Computed values

1. Er4Zr3O12 (P-1, no. 2), U: 5, valence: 3: r²SCAN+U, with Er³⁺ and U = 5 eV r2SCAN+U energy of the highest occupied 4f state -2.3 eV, position of the lowest unoccupied 4f level (r2SCAN+U) 5.9 eV